First-principles data

crystal & space group & functional & remark & result & measured \\
\hline
Ge2SiTi3Zr3 & P-62m & PET-MAD-S 1.6 (machine-learned potential) & - & polycrystalline shear modulus in the Voigt-Reuss-Hill approximation 62.20 GPa; E_Hill 156.7 GPa; elastic stiffness coefficient c11 187.9 GPa; elastic stiffness coefficient c12 68.88 GPa; elastic stiffness coefficient c13 76.90 GPa; elastic stiffness coefficient c33 159.2 GPa & - \\
Mg5S3SeTe & Cm & PET-OMAD-S (machine-learned potential) & - & polycrystalline shear modulus in the Voigt-Reuss-Hill approximation 42.77 GPa; E_Hill 104.9 GPa; maximum zone-centre vibrational frequency of the computational cell 320.4 cm^-1; Mg5Se4Te–Mg5S4Te mixing energy (I4/m endmembers as reference) 4.139 meV per atom; Hill-averaged Poisson ratio 0.227; aggregate compressional wave velocity VP 5.813 km s⁻¹ & - \\
Mn6Fe5Ge (manganese iron germanide) & Cmmm & PET-OMat-S (machine-learned potential) & - & polycrystalline shear modulus in the Voigt-Reuss-Hill approximation 73.25 GPa; E_Hill 191.4 GPa; maximum zone-centre vibrational frequency of the computational cell 312.9 cm^-1; Hill-averaged Poisson ratio 0.307; aggregate compressional wave velocity VP 5.658 km s⁻¹; speed of sound (shear waves, polycrystal) 2.988 km s⁻¹ & - \\
Sr4In3AuN4 & I4mm & SevenNet-0 (machine-learned potential) & - & polycrystalline shear modulus in the Voigt-Reuss-Hill approximation 25.39 GPa; E_Hill 66.52 GPa; maximum zone-centre vibrational frequency of the computational cell 479.8 cm^-1; SrInN–SrAuN mixing energy (P4/nmm endmembers as reference) -46.53 meV per atom; Hill-averaged Poisson ratio 0.310; aggregate compressional wave velocity VP 3.794 km s⁻¹ & - \\
Hf3Pb & Pm-3m & PET-OMat-S (machine-learned potential) & - & polycrystalline shear modulus in the Voigt-Reuss-Hill approximation 24.72 GPa; E_Hill 68.16 GPa; elastic stiffness coefficient c11 101.1 GPa; elastic stiffness coefficient c12 89.69 GPa; elastic stiffness coefficient c44 57.82 GPa; Hill-averaged Poisson ratio 0.379 & - \\
YSc4Hf & Amm2 & SevenNet-l3i5 (machine-learned potential) & - & polycrystalline shear modulus in the Voigt-Reuss-Hill approximation 26.77 GPa; E_Hill 69.44 GPa; Hill-averaged Poisson ratio 0.297; aggregate compressional wave velocity VP 4.350 km s⁻¹; speed of sound (shear waves, polycrystal) 2.338 km s⁻¹; θD from the mean sound velocity 264.9 K & - \\
Mg-Pt compound MgPt8 & I4/mmm & EAM (force field) & - & polycrystalline shear modulus in the Voigt-Reuss-Hill approximation 53.50 GPa; E_Hill 149.4 GPa; elastic stiffness coefficient c11 308.9 GPa; elastic stiffness coefficient c12 183.9 GPa; elastic stiffness coefficient c13 218.6 GPa; elastic stiffness coefficient c33 306.2 GPa & - \\
Co4CuFePd5Pt & Pm & EAM (force field) & - & polycrystalline shear modulus in the Voigt-Reuss-Hill approximation 58.85 GPa; E_Hill 159.9 GPa; maximum zone-centre vibrational frequency of the computational cell 256.6 cm^-1; FeCo4Pt6Cu–FeCo4Pd6Cu mixing energy (Pmm2 endmembers as reference) 1.046 meV per atom; Hill-averaged Poisson ratio 0.358; aggregate compressional wave velocity VP 4.838 km s⁻¹ & - \\
yttrium monoaluminate & Imma & MACE-MPA-0 (machine-learned potential) & - & polycrystalline shear modulus in the Voigt-Reuss-Hill approximation 82.11 GPa; E_Hill 213.6 GPa; maximum zone-centre vibrational frequency of the computational cell 742.9 cm^-1; Hill-averaged Poisson ratio 0.301; aggregate compressional wave velocity VP 7.430 km s⁻¹; speed of sound (shear waves, polycrystal) 3.965 km s⁻¹ & YAlO3 (perovskite structure, Pnma): longitudinal speed of sound 8.12 km/s (polycrystal), transverse speed of sound 4.57 km/s (polycrystal) \\
Li2BaO2 (lithium barium oxide) & P-3m1 & MACE-MPA-0 (machine-learned potential) & - & polycrystalline shear modulus in the Voigt-Reuss-Hill approximation 28.74 GPa; E_Hill 74.89 GPa; elastic stiffness coefficient c11 81.67 GPa; elastic stiffness coefficient c12 39.11 GPa; elastic stiffness coefficient c13 47.10 GPa; elastic stiffness coefficient c33 176.4 GPa & - \\
Fe5Co3PtNi & P4mm & EAM (force field) & doubtful: it relaxed to a cell whose proportions differ from the given one's by over 8% & polycrystalline shear modulus in the Voigt-Reuss-Hill approximation 68.49 GPa; E_Hill 183.6 GPa; elastic stiffness coefficient c11 232.2 GPa; elastic stiffness coefficient c12 178.3 GPa; elastic stiffness coefficient c13 171.2 GPa; elastic stiffness coefficient c33 218.9 GPa & - \\
Sr-Pd-Ag compound SrPdAg & Imma & PET-OMat-S (machine-learned potential) & - & polycrystalline shear modulus in the Voigt-Reuss-Hill approximation 24.87 GPa; E_Hill 65.82 GPa; Hill-averaged Poisson ratio 0.323; aggregate compressional wave velocity VP 3.576 km s⁻¹; speed of sound (shear waves, polycrystal) 1.827 km s⁻¹; θD from the mean sound velocity 216.1 K & - \\
AgInHfS3 (silver indium hafnium sulfide) & Cmcm & PET-OMat-S (machine-learned potential) & - & polycrystalline shear modulus in the Voigt-Reuss-Hill approximation 23.31 GPa; E_Hill 59.98 GPa; Hill-averaged Poisson ratio 0.287; aggregate compressional wave velocity VP 3.675 km s⁻¹; speed of sound (shear waves, polycrystal) 2.010 km s⁻¹; θD from the mean sound velocity 231.8 K & - \\
Ti-Pd-In compound Ti2Pd2In & P4/mbm & PET-MAD-S 1.6 (machine-learned potential) & - & polycrystalline shear modulus in the Voigt-Reuss-Hill approximation 51.04 GPa; E_Hill 136.0 GPa; elastic stiffness coefficient c11 200.5 GPa; elastic stiffness coefficient c12 107.4 GPa; elastic stiffness coefficient c13 107.1 GPa; elastic stiffness coefficient c33 174.6 GPa & - \\
InRhF6 & C2/m & PET-MAD-S 1.6+D3(BJ) (machine-learned potential) & - & polycrystalline shear modulus in the Voigt-Reuss-Hill approximation 25.10 GPa; E_Hill 64.65 GPa; Hill-averaged Poisson ratio 0.288 & - \\
ScIn2Ga2N5 (scandium indium gallium nitride) & Cm & hybrid DFT (HSE06) & - & polycrystalline shear modulus in the Voigt-Reuss-Hill approximation 68.67 GPa; E_Hill 180.6 GPa; Hill-averaged Poisson ratio 0.315; aggregate compressional wave velocity VP 6.532 km s⁻¹; speed of sound (shear waves, polycrystal) 3.396 km s⁻¹; θD from the mean sound velocity 475.2 K & - \\
La2Fe2CoPtB4 & C222 & DFT (r2SCAN) & - & polycrystalline shear modulus in the Voigt-Reuss-Hill approximation 81.48 GPa; E_Hill 204.7 GPa; LaFeCoB2–LaFePtB2 mixing energy (I-4m2 endmembers as reference) -9.458 meV per atom; Hill-averaged Poisson ratio 0.256; aggregate compressional wave velocity VP 5.541 km s⁻¹; speed of sound (shear waves, polycrystal) 3.174 km s⁻¹ & - \\
CdGaLiSe4Zn & I-4 & MACE-MPA-0 (machine-learned potential) & - & polycrystalline shear modulus in the Voigt-Reuss-Hill approximation 18.45 GPa; E_Hill 47.98 GPa; maximum zone-centre vibrational frequency of the computational cell 322.7 cm^-1; LiZn2GaSe4–LiCd2GaSe4 mixing energy (I-42m endmembers as reference) 0.354 meV per atom; Hill-averaged Poisson ratio 0.300; aggregate compressional wave velocity VP 3.727 km s⁻¹ & - \\
As2Ga4NP & I-42m & PET-MAD-S 1.6 (machine-learned potential) & - & polycrystalline shear modulus in the Voigt-Reuss-Hill approximation 52.99 GPa; E_Hill 132.1 GPa; elastic stiffness coefficient c11 135.9 GPa; elastic stiffness coefficient c12 62.28 GPa; elastic stiffness coefficient c13 62.64 GPa; elastic stiffness coefficient c33 134.4 GPa & - \\
barium polonide & Fm-3m & DFT (r2SCAN) & - & polycrystalline shear modulus in the Voigt-Reuss-Hill approximation 16.22 GPa; E_Hill 40.71 GPa; elastic stiffness coefficient c11 66.36 GPa; elastic stiffness coefficient c12 8.33 GPa; elastic stiffness coefficient c44 10.76 GPa; Hill-averaged Poisson ratio 0.255 & - \\
Hf6NO & R-3 & SevenNet-l3i5 (machine-learned potential) & - & polycrystalline shear modulus in the Voigt-Reuss-Hill approximation 47.43 GPa; E_Hill 128.3 GPa; elastic stiffness coefficient c11 198.9 GPa; elastic stiffness coefficient c12 103.2 GPa; elastic stiffness coefficient c13 118.3 GPa; elastic stiffness coefficient c33 245.2 GPa & - \\
Zr2CrTiMn2 & Cmcm & PET-OMat-S (machine-learned potential) & - & polycrystalline shear modulus in the Voigt-Reuss-Hill approximation 34.91 GPa; E_Hill 96.00 GPa; maximum zone-centre vibrational frequency of the computational cell 326.2 cm^-1; Hill-averaged Poisson ratio 0.375; aggregate compressional wave velocity VP 5.001 km s⁻¹; speed of sound (shear waves, polycrystal) 2.236 km s⁻¹ & - \\
Ni-Pd-Au-Al compound Ni5Pd3Au6Al2 & C2 & EAM (force field) & - & polycrystalline shear modulus in the Voigt-Reuss-Hill approximation 40.03 GPa; E_Hill 109.9 GPa; maximum zone-centre vibrational frequency of the computational cell 280.4 cm^-1; Pd4Au3Al–Ni4Au3Al mixing energy (I4/mmm endmembers as reference) 6.967 meV per atom; Hill-averaged Poisson ratio 0.372; aggregate compressional wave velocity VP 3.901 km s⁻¹ & - \\
SrMnF6 (strontium manganese fluoride) & R-3m & PET-OMat-S (machine-learned potential) & - & polycrystalline shear modulus in the Voigt-Reuss-Hill approximation 15.18 GPa; E_Hill 41.65 GPa; elastic stiffness coefficient c11 66.84 GPa; elastic stiffness coefficient c12 49.49 GPa; elastic stiffness coefficient c13 35.34 GPa; elastic stiffness coefficient c33 119.7 GPa & - \\